With rev-vdW-DF2, we obtain for Ni substituting for one Si atom at a depth of 4.6 Å in Si-terminated NiSi2(111) a vertical position of Ni above the clean surface's outermost atoms of -4.64 angstrom, a deviation of the nickel atom from the regular lattice position of 0.03 angstrom, a Ni-to-nearest-Ni distance of 2.45 angstrom, a shortest Ni–Si distance of 2.54 angstrom, a Bader effective charge of Ni of -0.12 e and a maximum atomic displacement d_max in the host of 0.17 angstrom.